Computed values

B2 rhodium aluminide (space group Pm-3m, no. 221), substitutional Ru on the Al site, 3.12% Ru doping by PBEsol+DMFT -> maximum long-time d-shell magnetic moment in the paramagnetic phase 0.798 Bohr magnetons, maximum instantaneous local moment of a d shell 1.651 Bohr magnetons
ScIrGa2 (space group P2_1/m, no. 11) by HSE06 hybrid DFT -> density of states within about 0.2 eV of the Fermi energy 0.443 states/eV per atom
Ca3Ag2Ge4 (space group C2/m), (010) surface, 8.7 Å film by HSE06 hybrid DFT -> workfunction 3.58 eV
MgRuO4 (space group I4_1/a, no. 88) by PBEsol+DMFT -> maximum long-time d-shell magnetic moment in the paramagnetic phase 1.180 Bohr magnetons, maximum instantaneous local moment of a d shell 1.923 Bohr magnetons
ZrNbGa(100) surface (space group I4/mmm, no. 139), 3.8 Å slab by HSE06 hybrid DFT -> workfunction 3.65 eV
Ti4FeRh (space group P4/mmm), (110) surface, 4.2 Å film by r2SCAN+rVV10 -> workfunction 4.23 eV
Sr2ZnNAs(010) surface (space group P2_1/m, no. 11), 4.0 Å slab by N12-SX -> calculated energy gap 1.47 eV
thortveitite-type scandium pyrogermanate (space group C2/m, no. 12) by HSE06 hybrid DFT -> E_f -2.67 eV atom⁻¹
La5Ga2Sn (space group I4/mcm), neutral Sn-on-La antisite (6-fold site), 32-atom cell, from the pure elements by r2SCAN meta-GGA -> formation energy -0.60 eV
PtAu3(11-20) surface (space group R-3m, no. 166), 8.5 Å slab by DFT (PBEsol) -> workfunction 5.09 eV
RhPd2Cu5 (space group Fmmm, no. 69) by DFT-LDA -> density of states within about 0.4 eV of the Fermi energy 0.903 states/eV per atom
half-Heusler VRuSb(110) surface, 10.6 Å slab by DFT (PBEsol) -> ionisation energy 4.37 eV
Sr4SnPbS6 (space group C2, no. 5) by HSE06 hybrid DFT -> median ħω of optical transitions 5.290 eV
V12AlGaN2 (space group R-3) by PBEsol+DMFT -> maximum long-time d-shell magnetic moment in the paramagnetic phase 0.275 Bohr magnetons, maximum instantaneous local moment of a d shell 1.899 Bohr magnetons, quasiparticle mass renormalisation 1.377
WMn2 (space group Fd-3m, no. 227), neutral W-site vacancy, 24 atoms per supercell by vdW-DF2 -> density of states within about 0.4 eV of the Fermi energy 1.307 states/eV per atom
Co4Pt4Ni(100) surface (space group I4/mmm, no. 139), 7.9 Å slab by HSE06 hybrid DFT -> density of states within about 0.2 eV of the Fermi energy 0.276 states/eV per atom, spin polarisation of the electronic states near the Fermi level -16.19 %